DFT results

We ran PBEsol on HfPtSi [Pnma] (+3.6% (001) biaxial strain, out-of-plane dimension fixed) and found that its E_strain is 53.77 meV per atom and its average of the two in-plane principal stresses (tension taken as positive) is 13.94 GPa.